Computed values

crystal, space group, system, theory, remark, result
"unsupported MgO(100) film (NaCl structure, Fm-3m, 5 cation layers)", -, bare, r2SCAN+rVV10, not checked against measurements; the k-mesh can miss a band edge, "electron affinity (from the bulk band edge, mean of both faces) -0.29 eV"
Si2N2O, Cmc21, "Zn on Si's site, net spin 1 μB at charge -1 and 0 μB at charge -2", HSE06 hybrid DFT, "the carrier changes its orbital on the way; from an extrapolated curve; such barriers missed their lab check, and real ones can be far lower", classical capture barrier from the configuration-coordinate curves (hole capture at charge -2) 0.42 eV
β-Ga2O3, -, "N_O, on the O site with 3 Ga neighbours at a mean 1.91 Å, net spin 1 μB at charge +2 and 0 μB at charge +1, in a metastable form at charge +1", HISS, such values missed their lab check, emission width at 0 K (electron capture at charge +2) 0.52 eV
Ru(CH2CHCH2)2* + H* → Ru(CH2CHCH2)* + CH3CHCH2* step on the (0001) surface of Ru, -, -, r2SCAN+rVV10//rev-vdW-DF2, "the same calculation in rev-vdW-DF2 missed its lab check; the barrier may be far too high, as the path may not begin at the reactant's lowest pose", activation barrier from the separately adsorbed reactants 1.81 eV
(110)-oriented CoSi2 surface, Fm-3m, -, optB88-vdW//rev-vdW-DF2, not checked against measurements, surface energy 1.76 J/m2
N vacancy with added F near the interface of SiO2 on the polar faces of GaN, -, "1.3 Å into the GaN from interface 1, the Ga face, (0001), of GaN against SiO2", TASK, one site in one model; a metastable level in HSE06; its depth differs with its charge; the same calculation in HSE06 missed its lab check, transition level above valence band of GaN (+2/+1) 1.42 eV; transition level above valence band of GaN (+1/0) 2.02 eV
*CFO → *CF + *O over Ir(111), -, -, RPBE//rev-vdW-DF2, not checked against measurements, reaction energy (each species adsorbed separately) 0.18 eV
Al(CH3)3Cl(a) + MoO2Cl(a) → Al(CH3)2Cl(a) + MoO2(CH3)Cl(a) on a Mo(110) surface, -, -, harmonic transition-state theory on rev-vdW-DF2, "this method missed its lab check on barriers; only an estimate, as no saddle converged; further bonds break past the saddle", "log10 of the backward rate constant in s⁻¹ (300 °C, per site at unit coverages) 3.2"
m-ZrO2, -, "Mg_Zr, charge -2, no free-carrier scattering, 1e20 defects/cm³", HSE06 (partly with r2SCAN force constants) + T-matrix and Boltzmann transport, the same calculation in r2SCAN missed its lab check on dopants that give free carriers; the host's anharmonic force constants fit less well than usual, mean phonon-defect scattering rate from the mass change alone (1.5 THz) 0.24 ns⁻¹; mean phonon-defect scattering rate from the mass change alone (2 THz) 0.72 ns⁻¹; mean phonon-defect scattering rate from the mass change alone (3 THz) 3.9 ns⁻¹; mean phonon-defect scattering rate from the mass change alone (4 THz) 13 ns⁻¹; mean phonon-defect scattering rate from the mass change alone (6 THz) 55 ns⁻¹; mean phonon-defect scattering rate from the mass change alone (8 THz) 57 ns⁻¹
amorphous SiO2 with 4.1 OH per nm², -, "reaction [C4H9O3P]H* + Hf(NMe2)4 → [C4H9O3P]Hf(NMe2)3* + HNMe2 (Hf(NMe2)4 = tetrakis(dimethylamido)hafnium) at a full inhibitor layer of butylphosphonic acid (bound by BuPO3H2 + OH* → PC4H10O3* + H2O; 3.4 per nm²), less one molecule per cell,, 1.45 nm² cell", rev-vdW-DF2//r2SCAN+rVV10, not checked against measurements; a chelated product may be lower; one patch of a glass that a learned potential made; the slab has a lower form, reaction energy (from the separated reactants to the adsorbed products) -2.69 eV; reaction energy (from the separated reactants to the separated products) -1.88 eV
ZnInGaO4, R3m, "P on Zn's site, ordered model, charge +3, no free-carrier scattering, averaged over directions", HSE06 (partly with r2SCAN force constants) + T-matrix and Boltzmann transport, "the same calculation in r2SCAN missed its lab check on dopants that give free carriers; the defect's scattering is probably a little low; the real, disordered material conducts heat much less well", threshold defect concentration (lowering the lattice thermal conductivity at 300 K by 10%) 1.4e+19 cm⁻³; threshold defect concentration (lowering the lattice thermal conductivity at 300 K by 50%) 2.8e+20 cm⁻³
ethyl mercaptan adsorbed on a bare In0.5Ga0.5As(110) surface, -, "coverage 0.69 per nm², intact", r2SCAN+rVV10, this method missed its lab check; the alloy is an ordered stand-in, adsorption energy (negative if bound) -1.03 eV
gaseous WHCl, -, name: chlorohydridotungsten, ωB97X-D3(BJ), -, harmonic wavenumber (mode 1 of 3 in ascending order) 390 cm-1; harmonic wavenumber (mode 2 of 3 in ascending order) 450 cm-1; harmonic wavenumber (mode 3 of 3 in ascending order) 1956 cm-1
bare anatase-phase TiO2 (101) substrate, -, "surface O atom (bonded to 2 Ti, and to Mo of the adsorbate; 0.1 Å above the adsorbate-free surface's top heavy atom) beside the adsorbed product of the step MoO2Cl* → MoO2* + Cl* (earlier: MoO2Cl2 dissociates at its bond to Cl), coverage 0.86 per nm²", HSE06 ΔSCF on r2SCAN+rVV10 geometries, "its lab check passed, but had no case like this; the product may have lower forms", "core-level O 1s binding energy (from the vacuum level of the adsorbate-free surface, calibrated to one measured line) 536.37 eV; core-level O 1s binding-energy shift (relative to the substrate's own line) 0.73 eV"
the gas-phase dissociative ionization e⁻ + GaH2(NEt2) → GaH2⁺ + NEt2 + 2 e⁻, -, -, r2SCAN-D4//ωB97X-D3(BJ), not checked against measurements, thermochemical threshold energy at 0 K 10.32 eV
amorphous In-Ga-Zn oxide (In:Ga:Zn = 1:1:2), -, "O atom (neighbours Zn at 1.94 Å (which has 4 O), In at 2.13 Å (5 O), In at 2.27 Å (4 O), In at 2.38 Å (5 O); 3.78 Å from the defect) at an O vacancy (charge 0; the missing O was bonded to 2 In and 1 Ga; nearest metals In at 2.0 Å, In at 2.4 Å, Ga at 2.6 Å, Zn at 3.1 Å and In at 3.8 Å), 1 eV broadening, energy scale calibrated to ZnO's measured peak", r2SCAN with half a core hole, such values missed their lab check; a learned potential made the glass, onset of the O K-edge absorption (where the cross-section reaches 0.25 Mb) 530.89 eV; centroid of the O K-edge absorption (over 528 to 548 eV) 538.15 eV; peak energy of the O K-edge absorption (1st of 4 peaks) 532.5 eV; peak energy of the O K-edge absorption (2nd of 4 peaks) 534.5 eV; peak energy of the O K-edge absorption (3rd of 4 peaks) 537.4 eV; peak energy of the O K-edge absorption (4th of 4 peaks) 546.1 eV
substitutional Li on the Ta site in amorphous Ta36Si14N50, -, mean over sites, r2SCAN meta-GGA, a learned potential made the glass, Bader charge of Li 0.87 e; Bader volume of Li 2.9 Å³; magnetic moment of Li 0.0 μB; distance from Li to its nearest atom 1.98 Å
HfNiAl, P-62m, r2SCAN structure, LAK + Boltzmann transport with a constant relaxation time, the same calculation in r2SCAN missed its lab check on Hall coefficients for a constant mean free path; so anisotropic that a polycrystal's value can lie far from the mean, ordinary weak-field Hall coefficient at 295 K (negative if electron-like) (field along a) 1.18 ×10⁻¹⁰ m³/C; ordinary weak-field Hall coefficient at 295 K (negative if electron-like) (field along c) 83.3 ×10⁻¹⁰ m³/C; ordinary weak-field Hall coefficient at 295 K (negative if electron-like) (averaged over directions) 28.6 ×10⁻¹⁰ m³/C
pair of neutral As and Te atoms in vacuum, -, "lowest electronic state found, head-on collision, by centre-of-mass energy", scalar-relativistic PBE0, not checked against measurements, distance of closest approach (at 1 eV) 1.884 Å; distance of closest approach (at 3 eV) 1.813 Å; distance of closest approach (at 10 eV) 1.656 Å; distance of closest approach (at 30 eV) 1.440 Å; distance of closest approach (at 100 eV) 1.155 Å; distance of closest approach (at 300 eV) 0.909 Å
gas-phase ligand-exchange reaction HfF4 + SiH2Cl2 → HfClF3 + SiH2ClF, -, -, transition-state theory with Eckart tunneling on ωB97M-V//ωB97X-D3(BJ), not checked against measurements, "log10 of the reaction probability per collision (100 °C, high-pressure limit) -8.4; log10 of the reaction probability per collision (200 °C, high-pressure limit) -7.7; log10 of the reaction probability per collision (300 °C, high-pressure limit) -7.2; log10 of the reaction probability per collision (400 °C, high-pressure limit) -6.8"
beta-Si3N4, -, "(H_i + C_N) complex, charge -1, spin 1/2, on the N site with 3 Si at a mean 1.74 Å, about Cs symmetry, nucleus: N with 3 Si at 1.71 to 1.74 Å, 1.74 Å from the atom with the most spin, mean of 2 alike, the lower in isotropic coupling's size of 2 such", PBEsol on HSE06 geometries, this charge is never the stable one, isotropic ¹⁴N hyperfine coupling a 12.0 MHz; axial ¹⁴N hyperfine coupling b (A∥ = a + 2b) 0.93 MHz; quadrupole coupling eQVzz/h of ¹⁴N -2.18 MHz; net spin on the atom (in its Voronoi cell) 0.039 electrons
the gas-phase dissociation BaBr → Ba + Br, -, -, B2GP-PLYP-D3(BJ)//ωB97X-D3(BJ), not checked against measurements, bond dissociation energy at 0 K 4.16 eV
pair of neutral S and Br atoms in vacuum, -, "lowest electronic state found, relative to the separate atoms", scalar-relativistic MP2, not checked against measurements, interaction energy (0.4 Å apart) 2049.2 eV; interaction energy (0.45 Å apart) 1519.2 eV; interaction energy (0.5 Å apart) 1127.5 eV; interaction energy (0.6 Å apart) 624.9 eV; interaction energy (0.7 Å apart) 373.9 eV; interaction energy (0.8 Å apart) 239.8 eV
pair of neutral Mn and Cs atoms in vacuum, -, "lowest electronic state found, spin-unrestricted", scalar-relativistic Hartree-Fock, unlike r2SCAN's, net number of unpaired spins (2.6 Å apart) 8; net number of unpaired spins (2.8 Å apart) 6; net number of unpaired spins (3 Å apart) 6; net number of unpaired spins (3.25 Å apart) 6
gaseous InBr3(OMe2), -, name: tribromo(dimethyl ether)indium, ωB97X-D3(BJ), -, shortest In-Br distance (center to ligand) 2.442 Å; longest In-Br distance (center to ligand) 2.453 Å; In-O distance 2.250 Å; smallest Br-In-Br angle 117 degrees; largest Br-In-Br angle 120 degrees; smallest Br-In-O angle 95 degrees
the gas-phase reaction P(NMe2)3 → PH(NMe2)2 + MeN=CH2, -, -, transition-state theory on CCSD(T)//PBE0-D3(BJ), not checked against measurements, log10 of the high-pressure rate constant in s⁻¹ (200 °C) -16.1; log10 of the high-pressure rate constant in s⁻¹ (300 °C) -10.8; log10 of the high-pressure rate constant in s⁻¹ (400 °C) -7.2
tetragonal (P42/nmc) ZrO2 doped with 3.12 at.% Ti (cation basis), -, "stress-free, one quasi-random Zr31TiO64 cell", r2SCAN+rVV10, -, volume per cation site 33.50 Å³
180° ferroelectric domain wall lying in the (10-10) plane of wurtzite ZnS, -, "the zigzag inversion boundary IDB*, at -4% biaxial strain across the polar axis", r2SCAN+rVV10, -, mean bond length of Zn (inside a domain) 2.287 Å; mean bond length of Zn (at the wall) 2.278 Å; mean bond length of Zn (at the moving wall's transition state) 2.258 Å
bare Cu(111) surface, -, "O atom (in O2; bonded to O, and to Cu of the surface) of reacted O3 (split into O2 (on Cu) and O (on Cu)), coverage 1.14 per nm²", r2SCAN+rVV10, other products may be lower, bond length O-O 1.45 Å; bond length O-Cu (to the surface) 1.88 Å; height above the adsorbate-free surface's top heavy atom 1.7 Å
decomposition of adsorbed Ti(NH3)Cl to adsorbed TiCl and adsorbed NH3 on N/Ti-terminated TiN(100), -, -, rev-vdW-DF2, this method puts whole depositions too far uphill, reaction energy (each species adsorbed separately) 0.38 eV
amorphous phase of In-Ga-Zn-O with 2:1:1 cation stoichiometry, -, "O atom (bonded to 3 In; 3.22 Å from the defect) at interstitial H (charge +1; as a hydroxyl; nearest metals Zn at 2.5 Å, In at 2.7 Å, In at 2.8 Å, In at 3.2 Å and In at 3.2 Å)", LAK on r2SCAN geometries, such values missed their lab check; a learned potential made the glass, quadrupole coupling C_Q of ¹⁷O 5.70 MHz
"In-substituted rutile TiO2 with interstitial hydrogen (8-f.u. supercell, 1 In_Ti, 1 H_i)", -, "lowest arrangement found, stress-free, space group P1", DFT (PBEsol), not checked against measurements, "lowest zone-center optical phonon (25-atom cell, no LO-TO splitting) 67 cm-1; highest zone-center optical phonon (25-atom cell, no LO-TO splitting) 3252 cm-1"